{"formula": "1,3-dimethylimidazol-2-ylidene adsorbed on bare Cu(111)", "case": "coverage 1.14 per nm², intact", "xc": "rev-vdW-DF2", "shortest interfacial C-Cu bond, adsorbate C to substrate Cu [Å]": 1.99}